{"formula": "beryllium", "sg": "P63/mmc", "case": "tensile loading in the [2-1-10] direction, uniaxial stress state", "xc": "DFT-r2SCAN", "remark": "this method missed its lab check", "ideal tensile strength σ_ideal at the first Cauchy stress maximum [GPa]": 21.7, "theoretical strength as a fraction of the modulus of elasticity E": 0.067}
{"formula": "oxidation of the Si–H bond in the silicon cluster model Si(SiH3)3–H by HO2⁻ in aqueous solution", "case": "reactants plus 2 explicit H2O, etchant conc. 1 M, multistep oxidative route", "xc": "DLPNO-CCSD(T)/CBS//B3LYP-D4 plus ωB97M-V/SMD solvation", "remark": "this method missed its lab check; the change with temperature is unreliable", "log10 of the reaction rate per bond in 1/s from the Eyring equation at 80 °C with 1 M etchant": -0.9}
{"formula": "SiH2Cl2* → SiHCl2* + H* on Br-precovered, Si-terminated TaSi2(10-12) (7.9 Br/nm²)", "case": "1.53 nm² of surface per periodic cell", "xc": "harmonic transition-state theory on RPBE//rev-vdW-DF2", "remark": "the layer has a lower arrangement that the search missed; the surface itself rearranges; the layer rearranges into a higher form than its reference, and a lower one may exist; may include a further rebuilding of the surface; the barrier may be far too high, as the top wasn't joined to the reactant; no saddle, as the path falls straight to the products", "log10(reaction probability per collision from the gas) at 300 °C, site blocking by the layer ignored": -30.2}
{"formula": "initially bare GaN(10-10), after replacing 2 N by 3 O at 6.1 places per nm²", "case": "reaction 2 N(surface) + 3 H2O(g) → 3 O(surface) + 2 NH3(g), simulation cell with a 0.99 nm² cross-section parallel to the surface", "xc": "RPBE//r2SCAN+rVV10", "remark": "not checked against measurements", "integral reaction energy at this coverage, averaged from zero coverage [eV]": -2.38, "mean energy of reaction for raising the coverage from 4.1 per nm² to this value [eV]": -2.02}
{"formula": "hydroxylated α-cristobalite SiO2(101) (single silanols, 4.9 OH/nm²)", "case": "band of the twist of CH2 bonded to C and N (mixed with the wag of CH2 bonded to two C; the higher in wavenumber of 2 such; one mode per cell) at the reacting site after the step O-H* + SiMe3(NC4H8) → O-SiMe2(NC4H8)* + CH4, cell covering 1.6 square nanometres", "xc": "rev-vdW-DF2", "remark": "such values missed their lab check in r2SCAN+rVV10; the product may have lower forms", "harm. freq. [cm⁻¹]": 1284}
{"formula": "CoSi2(111) without adsorbates, its outer trilayer consisting of one Co plane between two Si planes", "case": "surface Si atom (bonded to 2 Co, and to O and Cl of the adsorbate; 0.7 Å above the adsorbate-free surface's top heavy atom) beside reacted MoOCl4 (split into Cl2MoO (on Co and Si), Cl (on Si) and Cl (on Co and Si)), adsorbed at an areal density of 0.91/nm²", "xc": "r2SCAN ΔSCF on r2SCAN+rVV10 geometries", "remark": "its lab check passed, but had no case like this; other products may be lower", "Si 2p3/2 binding energy (referenced to the Fermi level, calibrated to one measured line) [eV]": 100.16, "Si 2p3/2 CLS relative to the substrate component [eV]": 0.77, "initial-state component of the Si 2p3/2 binding energy shift with respect to the substrate line [eV]": 0.52, "Si 2p3/2 XPS shift due to final-state effects, measured from the substrate's own peak [eV]": 0.25}
{"formula": "amorphous In-Ga-Zn-O (In:Ga:Zn = 10:1:1)", "case": "105 O atoms, defect-free quenched configuration #5", "xc": "DFT-r2SCAN", "remark": "not checked against measurements; a learned potential made the glass", "SD over atoms of the O 1s chemical shift (initial state) [eV]": 0.34, "minimum initial-state O 1s binding energy shift relative to the mean [eV]": -0.98, "largest positive deviation of the initial-state O 1s core-electron binding energy (CEBE) from its mean over the atoms [eV]": 0.67}
{"formula": "short-circuited metal/ferroelectric/metal stack of wurtzite Al0.67Sc0.33N (0001) on W(110), topped by Al(111)", "case": "8 cation planes thick, ordered alloy with zigzag chains of the rarer cation, bcc W and fcc Al strained to fit the film, abrupt single-domain model, polarized away from the top interface", "xc": "r2SCAN+rVV10", "remark": "not checked against measurements; an electrode reconstructed", "out-of-plane electric field in the film (negative when opposite to the polarization) [MV/cm]": 2.8}
{"formula": "bixbyite indium oxide", "case": "Mg_In–N_O complex, charge +1, spin 1/2, on the In site with 6 O at a mean 2.19 Å, about C1 symmetry, nucleus: In with 5 O at 2.16 to 2.20 Å and 1 N at 2.27 Å, 2.27 Å from the atom with the most spin", "xc": "r2SCAN on HSE06 geometries", "NQCC of ¹¹⁵In [MHz]": 119, "∫(ρ↑ − ρ↓) dV over the atom's Voronoi cell [electrons]": -0.003}
{"formula": "hydrogen interstitial (H_i) in amorphous Ga-Zn oxide with Ga:Zn = 1:1", "case": "162-atom cell, configuration 4", "xc": "r2SCAN + transition-state theory", "remark": "a learned potential made the glass; the activation energy is too high, to judge by measurements", "base-10 logarithm of the defect diffusivity in cm²/s at 100 °C, Fermi energy at the conduction band edge, with trapping at charge -1": -15.2, "base-10 logarithm of the defect diffusivity in cm²/s at 200 °C, Fermi energy at the conduction band edge, with trapping at charge -1": -12.4, "base-10 logarithm of the defect diffusivity in cm²/s at 300 °C, Fermi energy at the conduction band edge, with trapping at charge -1": -10.6, "base-10 logarithm of the defect diffusivity in cm²/s at 400 °C, Fermi energy at the conduction band edge, with trapping at charge -1": -9.4}
{"formula": "interstitial Y atom in porous organosilicate glass (SiCOH) with two methyls per three Si atoms", "case": "charge state q = +1, lowest-energy site per supercell, averaged over supercells", "xc": "DFT-r2SCAN", "remark": "this method missed its lab check; the glass is a bond-switching model", "nearest-neighbor distance of Y [Å]": 2.04}
{"formula": "bare Cu(111) slab", "case": "C atom (bonded to 3 H and C) of intact adsorbed HNEtMe, adsorbed at an areal density of 1.14/nm²", "xc": "r2SCAN ΔSCF on r2SCAN+rVV10 geometries", "remark": "its lab check passed, but had no case like this; the hole is probably overscreened in this small cell", "C 1s binding energy (referenced to the Fermi level, calibrated to one measured line) [eV]": 284.93}
{"formula": "dissociation of adsorbed CH3CHCH2 into CH2CHCH2* and H* on Al-terminated Ni2Al3(10-11)", "xc": "RPBE//rev-vdW-DF2", "activation barrier relative to the adsorbed reactant [eV]": 1.13, "ETS − E(gas-phase reactant) [eV]": 0.19}
{"formula": "amorphous oxide of Ga and Zn in the atomic ratio 5:1", "case": "O atom (bonded to 3 Ga; 3.38 Å from the defect) at interstitial H (charge -1; as a hydroxyl; nearest metals Ga at 2.4 Å, Ga at 2.5 Å, Ga at 2.6 Å, Ga at 2.6 Å and Ga at 2.9 Å)", "xc": "DFT-r2SCAN", "remark": "such values missed their lab check; a learned potential made the glass; metals trap two of the electrons; includes a lasting rearrangement of the glass", "electric quadrupole coupling constant C_Q of the O-17 nucleus [MHz]": 5.26, "η (EFG)": 0.41}
{"formula": "Pbcn HfO2 (011) slab in vacuum (3 cation layers)", "case": "indexing cell: 4.9 × 5.7 × 5.2 Å, adsorbates: none", "xc": "one-shot HSE06 on r2SCAN+rVV10 orbitals and geometries", "remark": "not checked against measurements; it may have no barrier to the lower form; only metastable; the k-mesh can miss a band edge", "E_vac − E_VBM at the surface with the higher E_vac [eV]": 7.74, "E_vac − E_VBM at the surface with the lower E_vac [eV]": 7.60, "EA (higher-vacuum-level surface) [eV]": 3.00, "EEA on the low-vacuum-level side of the slab [eV]": 2.86, "calculated energy band gap (counting any surface states) [eV]": 4.74}
{"formula": "aluminum phosphide", "sg": "F-43m", "case": "fully relaxed (111)[1-10] shear deformation", "xc": "DFT-r2SCAN", "deformation energy (21% strain in shear) [meV per atom]": 109.0, "deformation energy (24.5% strain in shear) [meV per atom]": 144.6, "deformation energy (28% strain in shear) [meV per atom]": 183.3, "deformation energy (31.5% strain in shear) [meV per atom]": 224.2, "deformation energy (35% strain in shear) [meV per atom]": 266.3, "deformation energy (38.5% strain in shear) [meV per atom]": 307.6}
{"formula": "the reaction CH2C(O)CC(CH)O* → CH2C(O)CCO* + CH* on Ir(211) precovered with 3.7 O per nm²", "case": "1.09 nm² cell", "xc": "rev-vdW-DF2", "remark": "this method missed its lab check on clean surfaces' barriers", "activation barrier relative to the adsorbed reactant [eV]": 1.43, "reverse barrier height, Eb,rev, from products at infinite separation on the surface [eV]": 1.45, "transition-state destabilization relative to the clean surface, both energies referenced to the gas (positive = less stable) [eV]": 1.31}
{"formula": "aqueous cleavage of the Si-O bond of Si(OSiH3)3-OH (a cluster model of SiO2) by OH⁻ with N(CH3)4⁺", "case": "3 more waters included explicitly, 1 mol dm⁻³ etchant with its components already associated, proceeds associatively", "xc": "r2SCAN-D4/SMD//B3LYP-D4", "remark": "this method missed its lab check; the change with temperature is unreliable", "log10 of the reaction rate per bond in 1/s from the Eyring equation at 80 °C with the preassociated etchant complex at 1 M": 2.8}
{"formula": "silicon carbide", "sg": "F-43m", "case": "Ga on Si's site at the Si core of the 30° Shockley partial, Burgers vector 1/6⟨112⟩, line along ⟨110⟩, glide plane (111), core structure: glide set, with its core atoms paired along the line, one defect per 12.3 Å of line", "xc": "DFT-r2SCAN", "remark": "this method missed its lab check in Si", "Eb to the dislocation (Eb > 0 attractive), EF at midgap, q_core = +1, q_bulk = -1 [eV]": 0.97, "binding energy to the dislocation in charge state 0 (positive = attractive) [eV]": 1.30, "binding energy to the dislocation in charge state -1 (positive = attractive) [eV]": 0.43}
{"formula": "La2O3(0001) (hexagonal phase, clean surface)", "case": "Cl atom (bonded to 2 La of the surface) of reacted SiH2Cl2 (split into ClH2Si (on La and O) and Cl (on La)), adsorbed at an areal density of 0.83/nm²", "xc": "HSE06 ΔSCF on r2SCAN+rVV10 geometries", "remark": "its lab check passed, but had no case like this; other products may be lower; a little less sure, as it converged slowly", "Cl 2p3/2 BE (vs. E_vac of the adsorbate-free surface, one-point calibration to experiment) [eV]": 202.44}
{"formula": "free monolayer of h-BN", "case": "one impact of a neutral 25 eV Kr atom, incident along the normal, aimed at a point 0.1 Å from the highest B atom, on a line that passes 0.10 Å from B at the top and 1.38 Å from N at the top, slab at 0 K", "xc": "r2SCAN molecular dynamics", "remark": "not checked against measurements; one trajectory, not a mean", "N_broken (slab bonds, final)": 0.00}
{"formula": "the reaction AlCpI* → AlI* + (Cp)* on Al-terminated NiAl(100)", "xc": "rev-vdW-DF2", "remark": "the barrier may be far too high, as the path may not begin at the reactant's lowest pose; further bonds break past the saddle", "Al-C bond length in the transition state (breaking bond) [Å]": 2.63, "ν‡ (magnitude of the imaginary frequency, fixed slab) [cm⁻¹]": 12, "Bader charge on the adsorbate in the transition state (net) [e]": -2.43, "zero-point energy correction to the forward activation energy [eV]": 0.01}
{"formula": "monoclinic (P21/c) Hf0.5Zr0.5O2 with Se on 1.56% of the anion sites", "case": "stress-free, one quasi-random Hf16Zr16O63Se cell", "xc": "DFT (LDA)", "direction-averaged clamped-strain static permittivity": 19.3, "lowest eigenvalue of the clamped static dielectric tensor": 15.7, "ε2^S (static, ε1^S ≤ ε2^S ≤ ε3^S, principal values)": 20.0, "largest eigenvalue of the static dielectric tensor at fixed strain": 22.2}
{"formula": "slab model of the antipolar orthorhombic Pbca Hf0.5Zr0.5O2 (001) surface (free-standing, 6 cation layers)", "case": "top and bottom each with 2 replacement(s) of one O by 2 F per 53 Å² cell, alternating atomic layers of Hf and Zr, (hkl) in the 10.0 × 5.2 × 5.1 Å setting", "xc": "r2SCAN+rVV10", "remark": "not checked against measurements", "surface formation energy (mean of both faces, relative to the crystal and free HF and H2O at 0 K) [J/m2]": 0.16, "energy above the monoclinic bulk (space group P21/c), with HF and H2O referenced to the free molecules at 0 K [meV per cation]": 64.8, "total energy of the corresponding bulk phase relative to the bulk m-phase (P21/c) [meV per cation]": 22.0, "magnitude of the vacuum-level offset between the two faces [eV]": 0.01}
{"formula": "wurtzite Al0.75Sc0.25N co-doped with Ca on 2.08% of cation sites and O on 2.08% of anion sites", "case": "zero external stress, single Al35Sc12CaN47O SQS cell, concerted ferroelectric switching via layered hexagonal geometry", "xc": "r2SCAN+rVV10", "mean anion shift relative to the cation sublattice [Å]": 1.096, "effective charge per anion over the polarization reversal path [e]": -2.97}
{"formula": "acetylacetone (enol) adsorbed on Ge(110), with one H on each top Ge atom", "case": "non-dissociative adsorption, θ = 0.74 nm⁻²", "xc": "rev-vdW-DF2//r2SCAN+rVV10", "remark": "not checked against measurements", "adsorption energy E_ads (negative = exothermic) [eV]": -0.38}
{"formula": "monoclinic gallium oxide", "case": "Fe_Ga–In_Ga complex, charge +1, spin 2, on the Ga site with 6 O at a mean 2.00 Å and the Ga site with 6 O at a mean 2.00 Å, about C1 symmetry, nucleus: Ga with 6 O at 1.91 to 2.13 Å, 3.03 Å from the atom with the most spin", "xc": "DFT-HSE06", "remark": "the ground state is unsure; the isotropic part lacks core polarization", "principal value of A(⁶⁹Ga) closest to zero [MHz]": 9.61, "⁶⁹Ga A-tensor eigenvalue of intermediate magnitude [MHz]": 9.88, "largest-magnitude principal value of the ⁶⁹Ga hyperfine tensor [MHz]": 12.8}
{"formula": "β-Si3N4(0001) with 6.0 NH2 and 6.0 NH per nm²", "case": "reaction N-SiH3* + N2H4 → N-SiH2(NHNH2)* + H2 (co-reactant's ligand exchange; following N-H* + SiH3(NiPr2) → N-SiH3* + HNiPr2; the grafted Si is bonded to one NH of the surface), 1.50 nm² cell", "xc": "r2SCAN+rVV10", "remark": "the saddle covers only a later part of the step", "ZPE(TS) − ZPE(adsorbed reactants) [eV]": -0.09, "vibrational zero-point contribution to the saddle-point energy relative to the reactants at infinite separation [eV]": -0.05}
{"formula": "amorphous oxide of In and Zn in the atomic ratio 2:1", "case": "H atom (neighbours In at 1.91 Å (which has 3 O), Zn at 1.99 Å (4 O), Zn at 2.07 Å (4 O); nearest O at 2.47 and 2.48 Å) at an O vacancy with one H 3.6 Å away (charge 0; as H on metal; the missing O was bonded to 3 In; the metals nearest to the vacant site are In at 2.0 Å, In at 2.0 Å, In at 2.7 Å, In at 3.4 Å and In at 3.5 Å)", "xc": "HSE06 on r2SCAN geometries", "remark": "a learned potential made the glass; it may ionize in a larger cell; this form is never the stable one in HSE06", "Ns↑ − Ns↓ in the atom's PAW sphere [electrons]": 0.012}
{"formula": "(Be, Zr)-codoped AlN in the rocksalt structure (8.33% and 8.33% of cation sites, respectively)", "case": "no applied stress, one SQS realization with cell contents Al40Be4Zr4N48", "xc": "HSE06 on r2SCAN+rVV10 geometries", "remark": "the same calculation in r2SCAN+rVV10 missed its lab check", "energy relative to the wurtzite phase [meV per formula unit]": 263.3}
{"formula": "SiO2 on Si(110)", "case": "interstitial H (charge +1; 0.1 Å into the amorphous SiO2 from the interface; nearest its centre are H at 0.0 Å, Si at 1.5 Å and O at 2.4 Å) in a stack", "xc": "PBEsol on HSE06 geometries", "remark": "atoms' shifts narrowly missed their lab check; one small model of the interface; atoms move off their sites", "defect-induced initial-state Si 2p core-level shift for one atom 1.5 Å from the defect center [eV]": 0.71, "change in O 1s binding energy on introducing the defect (initial-state model, single atom, lower in value of 2 kinds of site 2.4 Å from the defect centre) [eV]": 0.31, "defect-induced initial-state O 1s binding-energy shift for one atom 2.4 Å from the defect center (higher-valued of 2 site types at that distance) [eV]": 2.49, "defect-induced initial-state O 1s core-level shift for one atom 2.6 Å from the defect center [eV]": 0.31, "defect-induced initial-state Si 2p core-level shift for one atom 2.7 Å from the defect center [eV]": 0.29, "defect-induced initial-state O 1s core-level shift for one atom 2.8 Å from the defect center [eV]": 0.96}
{"formula": "CH3CH2OH* → CH3CHOH* + H* on Ru(0001) precovered with 0.6 cymene nm⁻²", "case": "1.59 nm² cell, cymene: p-cymene", "xc": "r2SCAN+rVV10//rev-vdW-DF2", "remark": "the same calculation in rev-vdW-DF2 missed its lab check on clean surfaces' barriers; the clean surface's cell may differ in width", "transition-state destabilization relative to the clean surface, both energies referenced to the gas (positive = less stable) [eV]": 0.12}